Calculated properties

Crystal	Space group	Case	Functional	Remark	Result
the gas-phase dissociation Hf(NiPr2)(OMe)3⁻ → Hf(NiPr2)(OMe)2 + OCH3⁻	-	-	ωB97M-V//ωB97X-D3(BJ)	not checked against measurements; the ion is at best metastable	dissociation energy (T = 0 K) 2.96 eV
bare α-quartz SiO2(0001), closed by siloxane bridges	-	reaction Sn(NMe2)4 → Sn(NMe2)3* + NMe2* (dissociative adsorption), 1.44 nm² cell	RPBE//r2SCAN+rVV10	not checked against measurements; another bond may react more easily; may be largely strain	reaction energy relative to the separated reactants 4.59 eV
monoclinic ZrO2	-	vanadium replacing Zr, net spin 0 μB at charge +1 and 1 μB at charge 0	DFT-HSE06	the host also self-traps holes; such energies were too low in their lab check	vertical emission energy for radiative hole capture at charge state 0 0.74 eV; vertical photoionisation energy for hole release from charge state +1 3.06 eV
product complex of the gas-phase silylation MoHCp(CO)3 + SiH4 → MoH(SiH3)(CO)3 + CpH	-	singlet	ωB97X-D3(BJ)	-	H–C distance (bond formed in the reaction) 1.10 Å; H–C Mayer BO (bond made in the reaction) 0.96
isolated Cu(ads) at step B (triangular microfacet) of Os(0001)	-	-	DFT-PBEsol	the same calculation in r2SCAN+rVV10 missed its lab check on barriers	E_d on the upper terrace (hop mechanism) 0.168 eV; hopping activation energy along the base of the step 0.526 eV; step-descent barrier by hopping, from the upper step edge 0.468 eV; Schwoebel barrier for hopping over the step edge (descent saddle less terrace saddle) 0.314 eV
F⁻-induced Si-N bond rupture with NH4⁺ present in the Si(CH3)(NH2)2-NHSiH3 cluster model of SiCN in aqueous media	-	3 further explicit waters, etchant at 1 mol/L, its parts already together, associative path	LC-ωPBE-D3(BJ)/SMD//B3LYP-D4	this method missed its lab check	ΔG_TS4 relative to the sum of the isolated reactants (Si-N scission, T = 25 °C) 39.0 kJ mol⁻¹; Gibbs free energy of the product complex relative to the separated reactants at 25 °C -27.2 kJ mol⁻¹
cubic Y2O3	-	defect pair of Ge replacing Y and N replacing O, charge +1, spin 1/2, on the Y site with 6 O at a mean 2.28 Å, about C1 symmetry, nucleus: Ge with 3 O at 1.82 to 1.83 Å and 1 N at 1.86 Å, part of the defect, 1.86 Å from the atom with the most spin	DFT-HSE06	the isotropic part lacks core polarization	smallest-magnitude principal value of the ⁷³Ge hyperfine tensor 23.4 MHz; principal HFCC A(⁷³Ge), intermediate in magnitude 23.9 MHz; germanium-73 hyperfine interaction along the principal axis of strongest coupling 25.0 MHz
β-Si3N4	P63/m	B on Si's site next to C on Si's site, net spin 1 μB at charge 0 and 0 μB at charge -1, in a metastable form at charge -1	DFT-r2SCAN	the pair isn't bound at some charges	configuration-coordinate difference ΔQ between the q = 0 and q = -1 equilibrium geometries 1.14 amu^½ Å; largest single-atom relaxation between charge states 0 and -1 0.11 Å
an α-In2Se3-type monolayer of Al2Se3	-	uniform polarization reversal at fixed lattice, starting with the fourfold metal below and sixfold above, s is the path length over all atoms	r2SCAN+rVV10	not checked against measurements	energy change from the starting configuration at s = 0.28 Å 8.7 meV per 5-atom cell; energy change from the starting configuration at s = 0.57 Å 30.1 meV per 5-atom cell; energy change from the starting configuration at s = 0.87 Å 58.4 meV per 5-atom cell; energy change from the starting configuration at s = 1.18 Å 87.4 meV per 5-atom cell; energy change from the starting configuration at s = 1.49 Å 112.4 meV per 5-atom cell; energy change from the starting configuration at s = 1.82 Å 129.9 meV per 5-atom cell
a-GaZnO (Ga:Zn = 5:1)	-	Ga atom (bonded to 4 O; 2.89 Å from the defect) at an O vacancy (charge 0; the missing O was bonded to 2 Ga and 1 Zn; nearest metals Ga at 1.6 Å, Ga at 1.6 Å, Zn at 2.3 Å, Ga at 2.9 Å and Ga at 3.2 Å)	HSE06 on r2SCAN geometries	such values missed their lab check; a learned potential made the glass	C_Q (e²qQ/h) of ⁷¹Ga 17.6 MHz
1.3×10²¹ cm⁻³ S-doped SiC (polytype 4H, P63mc, Si-site dopant fraction 2.78%)	-	periodic array of neutral dopants, site beside 4 C (hexagonal), at the undoped r2SCAN lattice, site symmetry m, no spin-orbit coupling	LAK on r2SCAN geometries	not checked against measurements; another form is close in energy, and other methods may prefer it; other states lie between the host-like edges	calculated bandgap shift upon doping, measured between the host-like band edges 0.092 eV
Cu diffusion in the Ru bulk	-	-	r2SCAN+rVV10	the same calculation in r2SCAN missed its lab check	migration energy of the Cu–vacancy pair on Ru sites 2.16 eV
(111) face of bare gold	-	ordered monolayer of the carboxylic acid C12H24O2 (R-COOH → RCOO* + ½ H2, R = undecyl), 3.92 molecules per nm², 2 per cell	BEEF-vdW on rev-vdW-DF2 geometries	this kind of calculation missed its lab check; such changes were mostly too negative; without the herringbone reconstruction	work function shift relative to the uncoated surface -0.44 eV
unsaturated bond on a Si atom bonded to three C atoms, close to the interface of SiO2 on the polar faces of 4H-SiC, model 3	-	0.6 Å into the 4H-SiC from interface 1, the Si face, (0001), of 4H-SiC against SiO2, total charge 0, reaction: Si• + H2O → Si-OH + H	RPBE	one path at one site in one model; the released atom ends up bonded, not free; not checked against measurements	energy change from the isolated neutral dangling bond and gaseous H2O to the initial state 0.27 eV; formation energy of the final state from the neutral dangling bond and gas-phase H2O -1.66 eV
subsurface interstitial F under the Si-terminated TaSi2(10-12) surface	-	the most weakly bound atom of an adsorbed layer of 9.8 F atoms/nm² (10 per cell), with the others left on the surface, most stable site up to 2.15 Å deep	rev-vdW-DF2	this method missed its lab check on pure metals; the layer reconstructs the surface, and other reconstructions may be lower; metastable, as a structure with a displaced host atom lies over 1 eV lower; reference state: metastable, as a structure with a displaced host atom lies lower	energy relative to the F adatom 2.97 eV
Ta2O5 (amorphous, 4.7 surface OH per nm²)	-	C atom (in C2H5Al; bonded to 3 H and C) of the adsorbed product of the step O-H* + O-AlEt2* → (O)2AlEt* + C2H6 (earlier: AlEt3 monomer binds at O-H and loses Et as C2H6), coverage 0.79 per nm²	PBEsol ΔSCF on r2SCAN+rVV10 geometries	not checked against measurements; one small patch, and a learned potential made the glass; the surface is metastable, as it has a lower form; the product may have lower forms	C 1s binding energy shift relative to C bonded to 3 H and C in gas-phase AlEt3 -1.30 eV
clean c-TaN(100) with a distorted structure	-	Si atom (bonded to O and 3 C) of intact adsorbed SiMe3(OMe), coverage 0.65 per nm²	r2SCAN ΔSCF on r2SCAN+rVV10 geometries	its lab check passed, but had no case like this; the thin slab distorts; the surface is metastable, as it has a lower form; the slab is probably too thin, so it may be 0.4 eV off; at best metastable, as a reacted form is lower; the hole is probably overscreened in this small cell	Si 2p3/2 core-level binding energy relative to E_F (calibrated against one experimental peak) 102.87 eV
a-InGaO (In:Ga = 1:1)	-	O atom (bonded to 1 In and 2 Ga; 4.00 Å from the defect) at interstitial H (charge +1; as a hydroxyl; nearest metals Ga at 2.5 Å, In at 2.6 Å, Ga at 2.6 Å, Ga at 2.7 Å and In at 2.8 Å)	DFT-r2SCAN	not checked against measurements; a learned potential made the glass; includes a lasting rearrangement of the glass; without the cell's charged background, about 0.2 eV higher per unit of positive charge; with the core hole its sign may differ	initial-state oxygen 1s core-electron binding energy minus its mean value in the film without defects 0.38 eV; initial-state oxygen 1s core-electron binding energy minus that of the same atom without the defect 0.01 eV
Nb on Hf's site near the interface of monoclinic HfO2(001) on amorphous SiO2	-	1.0 Å into the monoclinic HfO2 from interface 2, at a site bonded to 7 O	HISS	one site in one model; shallow levels aren't counted	lowest-energy charge state with the Fermi level at the valence-band maximum of monoclinic HfO2 1 e; lowest-energy charge state with E_F at the CBM of monoclinic HfO2 -1 e
hydroxylated α-Al2O3(0001) (15.3 bridging OH/nm²)	-	band of the rock of CH2 bonded to two C (the higher in wavenumber of 2 such; one mode per cell) at the reacting site after the step Ru(chd)(CO)3 → Ru(chd)(CO)2* + CO (chd = 1,3-cyclohexadiene), 1.4 nm² cell	r2SCAN+rVV10	the product may have lower forms	contribution of the assigned motion to the band 59 %
all-amorphous Al2O3-on-InGaZnO4 stack	-	In atom (bonded to 5 O at 2.07 to 2.19 Å; 2.7 Å from the defect's centre; 6.1 Å into the amorphous InGaZnO4 from the interface) at an O vacancy with added 2 H (charge +4; 6.3 Å into the amorphous InGaZnO4 from the interface) in a stack	r2SCAN ΔSCF on HSE06 geometries	atoms' shifts narrowly missed their lab check; one small model of the interface; includes a wider rearrangement of the stack; an unsure alignment; the passivant doesn't stay bonded at the defect	In 3d core-electron binding energy shift (ΔCEBE), zeroed at the interior average of the amorphous InGaZnO4 film without the defect 0.72 eV
splitting of the Ge-Ge bond by aqueous F⁻ in the GeH2(GeH3)-GeH3 cluster representing germanium	-	4 further explicit waters, etchant at 1 mol/L, direct path with no adduct	LC-ωPBE-D3(BJ)/SMD//B3LYP-D4	this method missed its lab check; no saddle was found, so a constrained structure stands in for it	Gibbs free energy of the first transition state (Ge-F bond formation and Ge-Ge bond cleavage) relative to the separated reactants at 25 °C 157.6 kJ mol⁻¹; G_rel(TS2) at 25 °C (Ge–O bond making, isolated reactants = 0) 155.3 kJ mol⁻¹
In ad-cluster of 4 atoms on Rh(111)	-	unreacted with the surface	DFT-PBEsol	the same calculation in r2SCAN+rVV10 missed its lab check	heaped or upright form energy, taken relative to the flat-lying form 1.28 eV
a-GaZnO (Ga:Zn = 1:1)	-	Ga atom (bonded to 4 O; 3.68 Å from the defect) at an O vacancy (charge +2; the missing O was bonded to 2 Ga and 1 Zn; nearest metals Ga at 1.6 Å, Ga at 2.0 Å, Zn at 2.0 Å, Zn at 3.0 Å and Zn at 3.4 Å)	DFT-r2SCAN	not checked against measurements; a learned potential made the glass; includes a lasting rearrangement of the glass; without the cell's charged background, about 0.2 eV higher per unit of positive charge; with the core hole its sign may differ	initial-state gallium 1s core-electron binding energy minus its mean value in the film without defects 0.39 eV; initial-state gallium 1s core-electron binding energy minus that of the same atom without the defect -0.14 eV
I2* → 2 I* on Ni/Si-terminated NiSi(111) with 13.0 O atoms per nm² preadsorbed	-	1.16 nm² cell	harmonic transition-state theory on RPBE//rev-vdW-DF2	the surface itself rearranges; the layer rearranges into a lower form than its reference; an adsorbed state may be short-lived; the layer has a lower arrangement that the search missed; counts from the reactant's rearranged layer; the top may be too high, as its layer is in a higher form than the reactant's; may include a further rebuilding of the surface; only an estimate, as no saddle converged	log10 of the forward rate constant in s⁻¹ at 200 °C 4.3; log10 of the forward rate constant in s⁻¹ at 300 °C 5.7; log10 of the forward rate constant in s⁻¹ at 400 °C 6.7
the reaction Al(CH3)Cl2* → Al(CH3)Cl* + Cl* on Al/Ru-terminated RuAl(110)	-	-	rev-vdW-DF2	this method missed its lab check	barrier height from the adsorbed reactant to the transition state 0.12 eV; transition-state energy referenced to the vapour-phase reactant -2.01 eV
baddeleyite-type HfO2	-	defect pair of Si replacing Hf and W replacing Hf, net spin 1 μB at charge +1 and 2 μB at charge 0, in a metastable form at charge 0	HISS	the host also self-traps holes; such values missed their lab check	PL FWHM (0 K, hole capture, initial charge 0) 0.56 eV
NiAl	#221	manganese–oxygen pair, where manganese replaces aluminum and oxygen is displaced from the center of a vacant nickel site,, CsCl type structure, 108-site supercell, 4.52 Å apart, on lattice sites 4.75 Å apart, sharing no host neighbours, O beside 4 Al and 1 Ni	PBEsol on rescaled r2SCAN geometries	not checked against measurements; may include binding to the vacancy beside O	pair binding energy (positive when binding is favorable) 0.015 eV
product complex of the gas-phase ligand exchange Rh(hfac)(CO)2 + Zn(C2H5)2 → Rh(C2H5)(CO)2 + Zn(C2H5)(hfac)	-	singlet; hfac: hexafluoroacetylacetonate	PBE0-D3(BJ)//ωB97X-D3(BJ)	not checked against measurements	H_rel (298 K, separated reactants as zero) -80.5 kJ mol⁻¹
Zn-for-Ga substitution at the (21-30) 180° domain wall of wurtzite-structure GaN	-	an IDB* with a kink every 2½ cells, whose step moves those kinks, charge -1, one defect per 87 Å² of wall	r2SCAN+rVV10	not checked against measurements; uncorrected for its images' field, which can attract the wall	E_b (wall step through the defect, easier direction) 1.068 eV; domain-wall step barrier through the defect, harder direction 1.070 eV; overall barrier to wall passage through the defect, lower-barrier direction 1.246 eV; overall activation energy for the domain wall to cross the defect, harder direction 1.292 eV
surface reaction CH3CHCH_ads → CH2CHCH_ads + H_ads on single-crystal Ir(100)	-	-	r2SCAN+rVV10//rev-vdW-DF2	the same calculation in rev-vdW-DF2 missed its lab check	barrier height from the adsorbed reactant to the transition state 0.43 eV
ZnInGaO4	R3m	interstitial B, ordered model, charge +3, no free-carrier scattering, 1e20 defects/cm³	r2SCAN + T-matrix and Boltzmann transport	this method missed its lab check on dopants that give free carriers; the defect's scattering is probably a little low; the real, disordered material conducts heat much less well	average phonon-defect scattering rate at 0.5 THz 0.21 ns⁻¹; average phonon-defect scattering rate at 1 THz 4.8 ns⁻¹; average phonon-defect scattering rate at 1.5 THz 53 ns⁻¹; average phonon-defect scattering rate at 2 THz 190 ns⁻¹; average phonon-defect scattering rate at 3 THz 120 ns⁻¹; average phonon-defect scattering rate at 4 THz 140 ns⁻¹